First-principles data

formula & symmetry & case & functional & remark & surface energy per unit area [J m-2] \\
\hline
KLiBr2 & Cmcm & (010) surface, 7.2 Å film & PET-MAD-S 1.6 (machine-learned potential) & - & 0.24 \\
L12 MnNi3 & Pm-3m & (311) surface, 5.3 Å film & PBEsol & - & 2.84 \\
(1 0 1) tetragonal ordered Zr$_{2}$Ge$_{0.5}$Si$_{0.5}$ surface & P4/mcc & 8.3 Å thick film & PET-OMat-S (machine-learned potential) & - & 1.81 \\
(1 1 0) cubic TiPdZn$_{2}$ surface & F$\bar{4}$3m & 8.6 Å thick film & PBEsol & - & 1.74 \\
(11$\bar{2}$0) rhombohedral SrNiF$_{6}$ surface & R$\bar{3}$m & 7.1 Å thick film & HISS & doubtful: it includes the strain energy of another functional's geometry & 0.19 \\
TeO2 & Fdd2 & (010) surface, 7.9 Å film & HSEsol+SOC & doubtful: it includes the strain energy of another functional's geometry & 0.50 \\
W7Mo5 & C2/m & (100) surface, 13.3 Å film & HSE06 & doubtful: it includes the strain energy of another functional's geometry & 3.53 \\
ZrPd4Zn5 & P4/mmm & (110) surface, 8.7 Å film & r²SCAN & - & 1.39 \\